DFT results

Formula	Space group	System	Theory	Remark	Result
Cu2SiSe3	Cc, no. 9	-	HSE06	-	heat of formation -0.43 eV atom⁻¹
AgCuZnSiTe2Se2	P1	-	HISS	-	hole effective mass mh* harmonically averaged over directions 0.368 m0; GH 23.72 GPa; polycrystalline Young's modulus (Hill) 62.27 GPa; Γ-point frequency of the computational cell's topmost phonon branch 401.0 1/cm; excess enthalpy over a mechanical mixture of I-4 AgCuZnSiSe4 and I-4 AgCuZnSiTe4 13.52 meV/atom; Poisson's ratio (Hill) 0.313
VAgGa intermetallic	P4/nmm, no. 129	-	r²SCAN	-	intrinsic resistivity at 300 K 19.5 micro-ohm cm
PdAuAgSn2 intermetallic	P3m1, no. 156	-	PBEsol	-	V/N 20.1 Å^3/atom
sodium cesium niobium oxide Na2CsNbO4	I-42m, no. 121	-3% biaxial strain in the (001) plane	HISS	-	V/N 17.5 Å^3/atom
Mg2ZrO4	C2/m	-	PBEsol	-	me* 0.73 m0
La2GaSn intermetallic	Amm2, no. 38	-	SevenNet-l3i5 (machine-learned potential)	-	V/N 30.5 Å^3/atom
ZrSc3Au4	I4mm	-	HSE06	-	heat of formation -0.60 eV atom⁻¹
strontium calcium gold arsenide SrCaAuAs	F-43m, no. 216	-	PBEsol	doubtful: the gap is so narrow that the bands may be inverted	me* 0.12 m0
MoSTe	Cm, no. 8	-	PET-OMat-S+D3(BJ) (machine-learned potential)	without LO-TO splitting	highest-frequency Γ mode without LO–TO splitting 417 1/cm
Zr3Bi2 intermetallic	R-3m, no. 166	-	r2SCAN+rVV10	-	heat of formation -0.35 eV atom⁻¹
BAl3N3Sb	P3m1, no. 156	-	rev-vdW-DF2	-	average DOS within approximately ±0.2 eV of the Fermi level 0.173 states/eV per atom